Computed values

r2SCAN run on ZnTe (space group F-43m), Cl on Te's site next to P on Te's site, charge 0, Cs symmetry finished: mean P–Zn distance over 4 neighbors of the defect P atom in a 64-site cell with one k-point = 2.318 Å, mean Cl–Zn distance over 3 neighbors of the defect Cl atom in a 64-site cell with one k-point = 2.593 Å, total magnetic moment (spin contribution) = 0 μB